AlN (P63mc) with Si on 1.39% of the Al sites (6.7×10²⁰ cm⁻³), periodic array of neutral dopants, at the undoped r2SCAN lattice, site symmetry m, no spin-orbit coupling by r2SCAN (remark: not checked against measurements; another form is close in energy, and other methods may prefer it) → band velocity relative to the undoped band's (corrected for the array's band folding, conduction band, at the level that one electron per dopant would reach) 0.97, spectral weight kept by the unfolded band (conduction band, at the level that one electron per dopant would reach) 93 %, share of the band on Si (conduction band, at the level that one electron per dopant would reach) 2.1 %, share of the band on the replaced atom before doping (conduction band, at the level that one electron per dopant would reach) 0.6 %
ordered Hf0.5Zr0.5O2 (Pc), scandium atom occupying a hafnium lattice site (Sc(Hf)), polar o-phase, (001) planes stacked Hf/Zr/Hf/Zr, q = 0, spin state S = 1/2, local symmetry ~C1 by HSE06 (remark: a lower, rearranged state exists) → net spin on all the Hf atoms -0.01 electrons, net spin on all the O atoms 1.04 electrons, net spin on all the Sc atoms -0.01 electrons, net spin on all the Zr atoms -0.02 electrons